Calculated properties

With r²SCAN, we obtain for Ca4PNSe in #63 an average QTAIM atomic volume of Ca of 14.1 Å3, an average QTAIM atomic volume of P of 44.0 Å3, an average QTAIM atomic volume of N of 17.8 Å3 and an average QTAIM atomic volume of Se of 41.1 Å3. With r²SCAN, we obtain for Y5Ru2O12 in #12 an average QTAIM atomic volume of Y of 12.5 Å3, an average QTAIM atomic volume of Ru of 9.9 Å3 and an average QTAIM atomic volume of O of 13.7 Å3. With r²SCAN, we obtain for AgRh2Se4 in Fd-3m an average QTAIM atomic volume of Ag of 23.0 Å3, an average QTAIM atomic volume of Rh of 15.8 Å3 and an average QTAIM atomic volume of Se of 23.4 Å3. With r²SCAN+rVV10, we obtain for C13H14Cl2N4OZn in #13 an average QTAIM atomic volume of Zn of 12.2 Å3, an average QTAIM atomic volume of C of 9.4 Å3, an average QTAIM atomic volume of O of 16.5 Å3, an average QTAIM atomic volume of N of 13.7 Å3, an average QTAIM atomic volume of H of 5.7 Å3 and an average QTAIM atomic volume of Cl of 32.1 Å3. Calculations on Zr2CuAl8 in #123 with r²SCAN yield an average QTAIM atomic volume of Zr of 16.4 Å3, an average QTAIM atomic volume of Cu of 26.0 Å3 and an average QTAIM atomic volume of Al of 15.7 Å3. With r²SCAN+rVV10, we obtain for KGeBrF2 in P21/m an average QTAIM atomic volume of K of 20.6 Å3, an average QTAIM atomic volume of Ge of 20.1 Å3, an average QTAIM atomic volume of Br of 38.7 Å3 and an average QTAIM atomic volume of F of 16.8 Å3. Calculations on Cs3Sr2Cl7 in #139 with r²SCAN+rVV10 yield an average QTAIM atomic volume of Cs of 41.7 Å3, an average QTAIM atomic volume of Sr of 17.6 Å3 and an average QTAIM atomic volume of Cl of 37.9 Å3. With r²SCAN, we obtain for CoIr3 in Pm-3m an average QTAIM atomic volume of Co of 9.2 Å3 and an average QTAIM atomic volume of Ir of 15.0 Å3. With r²SCAN+rVV10, we obtain for C12H8Ag3N3O7 in #2 an average QTAIM atomic volume of Ag of 19.3 Å3, an average QTAIM atomic volume of C of 9.1 Å3, an average QTAIM atomic volume of O of 14.9 Å3, an average QTAIM atomic volume of N of 10.3 Å3 and an average QTAIM atomic volume of H of 5.5 Å3. With r²SCAN, we obtain for Y2Au3Al5 in #36 an average QTAIM atomic volume of Y of 15.4 Å3, an average QTAIM atomic volume of Au of 34.6 Å3 and an average QTAIM atomic volume of Al of 10.9 Å3. Calculations on cesium dodecachlorododecaborate in #148 with r²SCAN yield an average QTAIM atomic volume of Cs of 39.5 Å3, an average QTAIM atomic volume of B of 5.7 Å3 and an average QTAIM atomic volume of Cl of 32.8 Å3. With r²SCAN+rVV10, we obtain for NaSr2InCl6 in #146 an average QTAIM atomic volume of Na of 9.7 Å3, an average QTAIM atomic volume of Sr of 19.0 Å3, an average QTAIM atomic volume of In of 32.3 Å3 and an average QTAIM atomic volume of Cl of 37.0 Å3. With r²SCAN+rVV10, we obtain for RbGdMgSe3 in #63 an average QTAIM atomic volume of Rb of 29.1 Å3, an average QTAIM atomic volume of Gd of 17.6 Å3, an average QTAIM atomic volume of Mg of 6.3 Å3 and an average QTAIM atomic volume of Se of 41.8 Å3. Calculations on Sr2YZrAs4 in #10 with r²SCAN+rVV10 yield an average QTAIM atomic volume of Sr of 19.2 Å3, an average QTAIM atomic volume of Y of 15.6 Å3, an average QTAIM atomic volume of Zr of 15.0 Å3 and an average QTAIM atomic volume of As of 34.9 Å3. Calculations on NaNb2O4(AsO4) in P21/c with r²SCAN yield an average QTAIM atomic volume of Na of 9.2 Å3, an average QTAIM atomic volume of Nb of 9.4 Å3, an average QTAIM atomic volume of As of 7.4 Å3 and an average QTAIM atomic volume of O of 15.1 Å3. Calculations on YBiCr2O8 in #22 with r²SCAN+U yield an average QTAIM atomic volume of Y of 12.2 Å3, an average QTAIM atomic volume of Bi of 15.8 Å3, an average QTAIM atomic volume of Cr of 7.7 Å3 and an average QTAIM atomic volume of O of 15.1 Å3. With r²SCAN, we obtain for Pd8GaSb2 in #12 an average QTAIM atomic volume of Pd of 16.7 Å3, an average QTAIM atomic volume of Ga of 11.7 Å3 and an average QTAIM atomic volume of Sb of 17.1 Å3. With r²SCAN, we obtain for Sc3Co6Si2 in Im-3m an average QTAIM atomic volume of Sc of 11.6 Å3, an average QTAIM atomic volume of Co of 13.2 Å3 and an average QTAIM atomic volume of Si of 17.0 Å3. With r²SCAN, we obtain for BaNi2As4 in #139 an average QTAIM atomic volume of Ba of 26.9 Å3, an average QTAIM atomic volume of Ni of 14.9 Å3 and an average QTAIM atomic volume of As of 22.7 Å3. Calculations on Y3Bi2Se in #71 with r²SCAN+rVV10 yield an average QTAIM atomic volume of Y of 17.1 Å3, an average QTAIM atomic volume of Bi of 43.0 Å3 and an average QTAIM atomic volume of Se of 34.6 Å3. With r²SCAN+rVV10, we obtain for tetragonal thallium indium ditelluride in #140 an average QTAIM atomic volume of Tl of 29.6 Å3, an average QTAIM atomic volume of In of 22.2 Å3 and an average QTAIM atomic volume of Te of 39.7 Å3. Calculations on AgTa4S8 in Pm with r²SCAN+rVV10 yield an average QTAIM atomic volume of Ag of 21.7 Å3, an average QTAIM atomic volume of Ta of 12.7 Å3 and an average QTAIM atomic volume of S of 22.7 Å3. With r²SCAN, we obtain for ScMgPd4Sn2 in #166 an average QTAIM atomic volume of Sc of 10.3 Å3, an average QTAIM atomic volume of Mg of 5.6 Å3, an average QTAIM atomic volume of Pd of 20.6 Å3 and an average QTAIM atomic volume of Sn of 19.2 Å3. Calculations on CaNi2Sn in #166 with r²SCAN yield an average QTAIM atomic volume of Ca of 15.1 Å3, an average QTAIM atomic volume of Ni of 18.7 Å3 and an average QTAIM atomic volume of Sn of 26.8 Å3.